Compound	Symmetry	System	Theory	Remark	Result
hydrogenated amorphous silicon carbide (SiC:H) with 42% H (modelled as Si40C44H60)	-	reaction Si-Si + NH3 → Si-NH2 + H-Si of one molecule with one Si-Si bond, at one 2.33 Å bond picked as typical, with the attacked Si bonded to 1 H, 1 C and 2 Si, and the leaving Si to 3 C and 1 Si at angles of 99°, 103° and 114° to the bond, before the molecule comes	r2SCAN+rVV10	the glass is a bond-switching model	atoms-in-molecules (AIM) charge on the Si undergoing attack 1.09 e; q_Bader(leaving Si) 2.09 e
reaction Ru(chd)(CO)3(g) + 3/2 O2(g) → Ru(s) + C6H6(g) + 3 CO2(g) + H2(g)	-	chd: 1,3-cyclohexadiene	ωB97M(2) with measured sublimation enthalpies	the same calculation in ωB97M-V missed its lab check	enthalpy of reaction at 298 K -6.71 eV
the aqueous cleavage of the Si-O bond of Si(OSiH3)2(OCH3)-OSiH3 (a cluster model of SiO2) by HF	-	3 further explicit waters, etchant at 1 mol/L, associative path	ωB97M-V/SMD//B3LYP-D4	this method missed its lab check; the change with temperature is unreliable	maximum Gibbs energy rise from the reactants or any minimum to a later transition state at 80 °C 76.8 kJ mol⁻¹; log10(k_Eyring/s⁻¹) per bond at 80 °C with 1 mol/L etchant 1.5
gallium monoarsenide	P63mc, No. 186	1/3[-12-10](10-10) slip, short-spacing cut, adjacent atomic layers separated by 1.15 Å	HSE06 on r2SCAN geometries	not checked against measurements	γ_usf with in-plane atomic positions held fixed and relaxation along the plane normal 1856 mJ/m²
β-trisilicon tetranitride	-	complex of a Mg-on-Si substitution and an interstitial H atom, charge 0, spin 1/2, about Cs symmetry, nucleus: H with 1 N at 1.03 Å and 1 Mg at 2.12 Å, part of the defect, 3.75 Å from the atom with the most spin	PBEsol on HSE06 geometries	-	isotropic component of the ¹H hyperfine tensor -0.04 MHz; ¹H dipolar hyperfine coupling T (A∥ = a_iso + 2T) 0.81 MHz; site spin magnetisation (Voronoi-cell integration) 0.000 electrons
Rh(acac)(cod) adsorbed on Rh(211)	-	acac: acetylacetonate, cod: 1,5-cyclooctadiene	rev-vdW-DF2	-	change in zero-point energy upon adsorption -0.1 eV; q_Bader(ads) -0.26 e; adsorbate-induced work function change, one adsorbate per 1.78 nm² -1.00 eV; highest harmonic wavenumber of the adsorbate 3031 cm⁻¹
Cl interstitial in amorphous In-Ga-O (In:Ga = 1:2)	-	charge -1, as a chloride ion, with Cl bonded to Ga at 2.27 Å, Ga at 2.61 Å	r²SCAN	a learned potential made the glass	maximum harmonic wavenumber ν̃_max of the defect atoms, host held fixed 305 cm⁻¹; Bader charge of that Cl -0.66 e
bare TiN(100)	-	reaction [C2H5O]* + Ru(EtCp)2 → EtCp* + [C2H5O]Ru(EtCp) (Ru(EtCp)2 = bis(ethylcyclopentadienyl)ruthenium) at a full inhibitor layer of ethanol (bound by EtOH → C2H5O* + ½ H2; 6.7 per nm²), less one molecule per cell,, 1.78 nm² cell	optB88-vdW//r2SCAN+rVV10	not checked against measurements; a lower path may exist; from a constrained structure, not a true saddle; its electronic state is in doubt	ETS − EIS, with the adsorbed state as initial state (IS) 6.13 eV
bilayer of α-In2Se3-type Ga2Se3 (fourfold side up) on α-In2Se3-type Ga2Se3 (fourfold side down) in AbBcA CaBbC stacking	-	stacking order: bottom → top, anions: uppercase	LDA	not checked against measurements	energy relative to AbBcA BcAaB stacking 18.90 meV per unit cell; interlayer spacing d (between the facing atomic planes) 3.057 Å; ω_shear (rigid layers) 11.9 cm⁻¹; layer-breathing phonon frequency with the layers treated as rigid 23.6 cm⁻¹
16-formula-unit anatase TiO2 cell containing 1 substitutional Y_Ti and 1 interstitial H_i	-	most favorable arrangement found, cell and ions relaxed, space group Pm, axes referred to ideal anatase, a ≤ b	r2SCAN+rVV10	this method missed its lab check	frequency of the soft mode polarized along a 247 cm⁻¹; polar soft-mode frequency ωSM along b 252 cm⁻¹; soft-mode wavenumber along c 282 cm⁻¹; fractional soft-mode contribution to ε_ion along a 0.53; fractional soft-mode contribution to ε_ion along b 0.34; proportion of the ionic dielectric response along c arising from the soft phonon 0.18
reaction Ti(CH3)* + H* → Ti* + CH4* on Al-terminated γ-TiAl(110)	-	-	harmonic transition-state theory on optB88-vdW//rev-vdW-DF2	the same calculation in rev-vdW-DF2 missed its lab check on barriers; the saddle is only one stage's, and another may be higher; DFT didn't follow the whole path	log₁₀(k1/s⁻¹), forward step, per site with θ = 1 for each adsorbed reactant, T = 200 °C 4.2; log₁₀(k1/s⁻¹), forward step, per site with θ = 1 for each adsorbed reactant, T = 300 °C 5.9; log₁₀(k1/s⁻¹), forward step, per site with θ = 1 for each adsorbed reactant, T = 400 °C 7.1; log10(k_rev/s⁻¹) at 300 °C, per site at unit coverages 8.4
gas-phase reaction Si(NCO)4 + H2O → Si(NCO)3(OH) + HNCO	-	-	ωB97M-V//PBE0-D3(BJ)	not checked against measurements	heat of reaction at 298 K (ΔH, negative if exothermic) -16.5 kJ mol⁻¹; ΔrG (298 K, 1 bar) -26 kJ mol⁻¹; ΔrG (500 K, 1 bar) -35 kJ mol⁻¹; ΔrG (700 K, 1 bar) -44 kJ mol⁻¹
ordered Hf0.5Zr0.5O2	Pc, No. 7	Pt-on-Hf substitution, N↑ − N↓ equivalent to 1 μB at q = -5 and 0 μB at q = -6	r²SCAN	it has rearranged away from the named sites; one charge is never the lowest (negative U); an unsure charge correction; such energies were too low in their lab check	vertical optical transition energy for electron ionization at q = -6 2.06 eV
aqueous cleavage of the Ga-O bond of [Ga(H2O)5-OH2]³⁺ by water	-	3 extra explicit H2O, pure water, water-exchange reaction	LC-ωPBE-D3(BJ)/SMD//B3LYP-D4	this method missed its lab check; the change with temperature is unreliable; continuum solvation is poor at so high a charge; ωB97M-V's barriers on metals are below measured ones	log10 of the pseudo-first-order Eyring rate constant per bond in s⁻¹ at 80 °C in pure water 5.7; log10 of the pseudo-first-order Eyring rate constant per bond in s⁻¹ at 160 °C in pure water 7.0
HBr adsorbate on a clean MgO(100) substrate	-	molecularly adsorbed at 0.71 per nm²	rev-vdW-DF2//r2SCAN+rVV10	not checked against measurements; at best metastable, as a reacted form is lower in r2SCAN+rVV10	energy of adsorption, negative when adsorption is favorable -0.22 eV
tetragonal (P42/nmc) HfO2 with Sc on 3.12% of the cation sites and Nb on 3.12% of the cation sites	-	stress-free, one quasi-random Hf30ScNbO64 cell	LDA	the same calculation in r2SCAN+rVV10 missed its lab check	total energy relative to the ferroelectric orthorhombic phase (Pca21) 64.4 meV per formula unit